[GGA-PBEsol] rocksalt hafnium carbide (space group Fm-3m), (001) surface, 13.9 Å film: electronic density of states near the Fermi level (within about 0.2 eV) = 0.129 states/eV per atom
[LDA+SOC] hcp silver (space group P6_3/mmc), (0001) surface, 14.4 Å film: electronic density of states near the Fermi level (within about 0.2 eV) = 0.308 states/eV per atom